MoRu$_{4}$Ga$_{3}$ (space group No. 139) by r²SCAN -> density 10.68 g/cm³, energy above competing phases -22 meV/atom, cohesive energy 5.25 eV/atom, states at Fermi level 0.27 per eV per atom